DFT results

formula; system; method; remark; barrier to jump into a neighbouring Ir vacancy [eV]
amorphous Ir45Ta55 with one Ir atom replaced by In; average over sites; RPBE on r²SCAN geometries; "not checked against measurements; a learned potential made the glass; some hops end in hardly any well; only 2 sites gave a value; sites were chosen for an easy hop of the host's atom"; 0.36